First-principles data

When SrCuF4 in I4/mcm is calculated with hybrid DFT (HSE06), the highest magnetic moment on any atom is 0.81 μ_B, the Js is 0.00 T and the E(lowest non-FM order) − E(FM) is 0.0 meV per magnetic atom.